DFT results

BaSrAg2AsSb [Imm2] by BEEF-vdW (remark: doubtful: it includes the strain energy of another functional's geometry) => energy of mixing from Ba2Ag2AsSb and Sr2Ag2AsSb in the P-6m2 structure 6.228 meV/atom